First-principles data

| compound | space group | method | shear modulus (VRH average) [GPa] | Young's modulus E in the Hill approximation [GPa] | single-crystal elastic constant C11 [GPa] | single-crystal elastic constant C12 [GPa] | single-crystal elastic constant C13 [GPa] | single-crystal elastic constant C33 [GPa] |
|---|---|---|---|---|---|---|---|---|
| Ga3B2As4Sb | No. 160 | PBEsol | 53.78 | 132.6 | 155.0 | 47.10 | 37.19 | 191.7 |